Calculated properties

We ran r²SCAN on the B impurity occupying Si site 2 in layer 1 of an amorphous Ti₀.₅₀Si₀.₅₀ contact to Si (3 Ti and 3 Si neighbors, wide sample 4) and found that its dopant-induced volume change is -7.90 Å^3, its residual ΔE after dopant removal is -0.022 eV and its absolute residual volume change after dopant removal is 2.0 Å^3.
We ran r2SCAN (VASP, on a learned potential's structure, cutoff ev: 450, mesh ang: 32, semicore: True) on a (11-23) grain boundary in Ru with C in hole 2 and its roomy atom taken out and O for its tight atom and found that its segregation energy normalised per defect is -1.47 eV and its grain boundary excess energy is 0.96 J/m².
We ran RPA (VASP, free layers: 2, layers: 4) on oxygen adsorbed on Tc(0001) strained by -2% and found that its E_ad of O at 1/4 ML coverage is -3.57 eV and its differential O chemisorption energy (1/4 → 1/2 ML) is -3.31 eV.
When Sb for Si in plane 2 (site 4, with 1 Co and 4 Si as neighbours) at a contact of amorphous Co0.50Si0.50 on Si, sample 2 is calculated with HSE06 + spin-orbit coupling, the segregation energy E_seg from the bulk is -0.97 eV and the ΔSBH for electrons is -0.440 eV.